Computed values

Task: estimate the r2SCAN result for the recoil ejection of Cl from the surface of hydroxylated monoclinic HfO2(001), with 7.6 bridging OH per nm², then modified (added HCl: 0.9 per nm²) (kick along the outward normal to the Cl atom, which has 1 Cl-Hf bond to the surface and is outermost, 1.06 nm² cell at 0 K).
Answer: pre-recoil Cl–Hf bond distance between the kicked species and the surface 2.62 Å, net Bader charge of the kicked chlorine atom prior to recoil -0.74 e and average net atomic charge (Bader) per Hf atom bonded to it before the recoil is applied 2.63 e